Simulation summary

We ran revTPSS on neutral V_Pb in Pb₂MgS₂Se [C2/m] (30-atom cell, chemical potentials of the pure elements) (remark: doubtful: it includes the strain energy of another functional's geometry) and found that its formation energy is 2.20 eV.

We ran PET-MAD-S 1.6 (machine-learned potential) on neutral V_N in AlGaNAs [P3m1] (36-atom cell, chemical potentials of the pure elements) and found that its formation energy is 2.10 eV.

We ran PBE+D3(BJ) on neutral V_Se (site 1 of 3) in ordered MoS₀.₇₅Se₀.₇₅Te₀.₅ [Pm] (24-atom cell, chemical potentials of the pure elements) and found that its formation energy is 2.99 eV.

When a neutral Zr-on-Ti antisite in ZrTi3N4 [Pm-3m] (32-atom cell, from the pure elements) is calculated with PBEsol, the formation energy is 0.06 eV.

We ran r2SCAN on neutral Hᵢ in hafnium digermanide (HfGe₂) [Cmcm] (supercell size: 30 atoms, chemical potential limit: Ge-rich) (remark: doubtful: it includes the strain energy of another functional's geometry) and found that its formation energy is 1.26 eV.

When neutral V_Ba (next to 8 Ba, 4 Ge and 3 Si) in ordered BaGe₀.₅Si₀.₅ [Amm2] (28-atom cell, chemical potentials of the pure elements) is calculated with PBE (remark: doubtful: it includes the strain energy of another functional's geometry), the formation energy is 1.90 eV.

We ran r2SCAN on neutral V_H in rock-salt lithium hydride (supercell size: 54 atoms, chemical potential limit: Li-rich) and found that its formation energy is 0.58 eV.

When neutral Cu_Sb (4-fold site) in Cu₂SrSb₂ [P4/nmm] (30-atom cell, chemical potentials of the pure elements) is calculated with PET-OMAD-S (machine-learned potential), the formation energy is 0.68 eV.

We ran PET-OMAD-S (machine-learned potential) on neutral Zrᵢ in ordered Hf₀.₅Zr₁.₅Au₃In₃ [Fmm2] (32-atom cell, chemical potentials of the pure elements) and found that its formation energy is 0.97 eV.

We ran PBE+D3(BJ) on neutral V_Cd (next to 2 S and 2 Se) in ordered Cd₀.₅Zn₀.₅S₀.₇₅Se₀.₂₅ [Pmm2] (32-atom cell, chemical potentials of the pure elements) (remark: doubtful: it includes the strain energy of another functional's geometry) and found that its formation energy is 2.62 eV.

When neutral V_Si (next to 2 Ni, 4 Pt and 4 Si) in NiPtSi₂ [P4mm] (32-atom cell, chemical potentials of the pure elements) is calculated with PBEsol, the formation energy is 0.71 eV.

We ran r2SCAN on neutral V_Ru (site 4 of 4) in Ru₇Mo [Cmm2] (supercell size: 32 atoms, chemical potential limit: Mo-rich) (remark: doubtful: it includes the strain energy of another functional's geometry) and found that its formation energy is 3.22 eV.

When a neutral Ag vacancy in AgH [P3m1] (36-atom cell, H-rich) is calculated with PBE+D4 (remark: doubtful: it includes the strain energy of another functional's geometry), the formation energy is 1.24 eV.

When neutral Geᵢ in 6H-germanium carbide (supercell size: 36 atoms, chemical potential limit: C-rich) is calculated with PET-OMAD-S (machine-learned potential), the formation energy is 7.18 eV.

We ran PBEsol on neutral V_Ge in ordered Ge₀.₂₅Si₀.₇₅ [Pmma] (supercell size: 32 atoms, chemical potential limit: Si-rich) and found that its formation energy is 3.38 eV.

We ran PBEsol on neutral V_Ga (site 2 of 3) in ordered In₀.₂₅Ga₀.₇₅N [P3m1] (32-atom cell, chemical potentials of the pure elements) and found that its formation energy is 7.42 eV.

When a neutral Pt vacancy in a sheet of PtSe2 (36-atom cell, Se-rich) is calculated with PBE, the formation energy is 2.10 eV.

When neutral V_Si in Si₄GeC₃ [P4̄3m] (32-atom cell, chemical potentials of the pure elements) is calculated with PBEsol (remark: doubtful), the formation energy is 1.25 eV.

When neutral V_W in hexagonal tungsten disilicide [P6₂22] (supercell size: 27 atoms, chemical potential limit: W-rich) is calculated with PBEsol, the formation energy is 2.19 eV.

We ran vdW-DF-cx on neutral V_N (next to 6 Hf) in ordered Hf₁.₅Zr₀.₅CN [Pmm2] (32-atom cell, chemical potentials of the pure elements) (remark: doubtful: it includes the strain energy of another functional's geometry) and found that its formation energy is 4.30 eV.

We ran PBE on neutral V_Mg (next to 2 Ge and 10 Mg) in Mg₅Ge [R32] (supercell size: 24 atoms, chemical potential limit: Mg-rich) (remark: doubtful) and found that its formation energy is 0.53 eV.

When neutral V_Ge (site 3 of 3) in ordered Si₀.₆₂₅Ge₀.₃₇₅ [P1] (supercell size: 32 atoms, chemical potential limit: Ge-rich) is calculated with SevenNet-0 (machine-learned potential), the formation energy is 1.70 eV.

We ran MACE-MPA-0 (machine-learned potential) on neutral V_Bi in BiMgK [P4/nmm] (24-atom cell, chemical potentials of the pure elements) and found that its formation energy is 2.50 eV.

When a neutral Bi vacancy in demicheleite-(I) (BiSI) [Pnma] (24-atom cell, from the pure elements) is calculated with PBEsol+D3(BJ) (remark: doubtful: it relaxed to a cell whose proportions differ from the given one's by over 8%), the formation energy is 3.32 eV.